Simulation summary

Calculations on the reaction In-O + HCl → In-Cl + H-O of one molecule with one In-O bond in InGaZnO4 in the amorphous state (in the reaction product, at one In–O bond (2.12 Å) selected for a low-lying transition state, attacked In with 6 O neighbours, leaving O with 1 Zn and 2 In neighbours at 116° and 138° to the bond) with r2SCAN+rVV10 (remark: a learned potential made the glass; other bonds change too; the molecule falls apart with no barrier) yield a Bader charge on the attacked In atom of 1.92 e, a Bader charge of the leaving oxygen of -1.27 e, a Bader charge q of the Cl from the incoming molecule of -0.65 e and a net Bader charge on the transferring H of 0.60 e.